At the TASK level, a neutral Ra vacancy in NaRaIrH6 [F-43m] (36-atom cell) shows a net spin moment of the cell of 2 μB and a largest spin moment on one atom of 0.421 μB.

At the LDA level, S incorporated on the Br sublattice (S_Br) (site 1 of 3) in C6NH6Br3 [P21/m] (1 in 6) shows a net spin moment of the cell of 1 μB and a largest spin moment on one atom of 0.582 μB.

According to r2SCAN, Sn incorporated on the As sublattice (Sn_As) in scheelite-type LaAsO4 (1 in 4) has a net spin moment of the cell of 1 μB and a largest spin moment on one atom of 0.146 μB.

At the PBEsol level, N incorporated on the O sublattice (N_O) (next to 2 Fe and 2 Ti) in Fe1 O5 Ti2 [P-1] (1 in 20) (remark: doubtful: it relaxed to a cell whose proportions differ from the given one's by over 8%) shows a net spin moment of the cell of 0.051 μB and a largest spin moment on one atom of 3.454 μB.